Simulation summary

## hexagonal LaNiSnH2 in P63/mmc, (10-13) face, no spin
r²SCAN results
surface energy: 1.2 J/m2

## antiperovskite Co3InN
r²SCAN results
bulk modulus: 215 GPa

## orthorhombic ScH2Br in Pca21
r²SCAN results
density: 3.29 g/cm³
energy above competing phases: 44 meV/atom
cohesive energy: 3.52 eV/atom

## tetragonal ZrZnAl2 in P4/mmm
r²SCAN results
energy of formation: -0.5 eV/atom

## tetragonal Sr5Sn2IF in I4/mcm
r²SCAN results
volume: 36 Å³/atom

## Fe2Cr3O12 in Pbcn
r²SCAN+U+rVV10 results
volume: 14 Å³/atom

## rhombohedral ZrRh3Au2 in R3m
r²SCAN results
density: 13.33 g/cm³
energy above competing phases: 193 meV/atom
cohesive energy: 5.11 eV/atom
states at Fermi level: 0.84 per eV per atom

## WRu2Os in Pmmn
r²SCAN results
density: 16.85 g/cm³
energy above competing phases: 16 meV/atom
cohesive energy: 7.21 eV/atom
states at Fermi level: 0.94 per eV per atom

## cubic BaRuIn3 in Pm-3m
r²SCAN results
shear modulus: 33 GPa
Young's modulus: 85 GPa

## orthorhombic Bi2O2S in Pnnm
r²SCAN+rVV10 results
energy of formation: -1.1 eV/atom

## trigonal Mn3Si2O(PO4)6 in P-31c
r²SCAN+U results
volume: 13 Å³/atom

## WC-type NbN in P-6m2, (10-10) surface
r²SCAN results
surface energy: 2.9 J/m2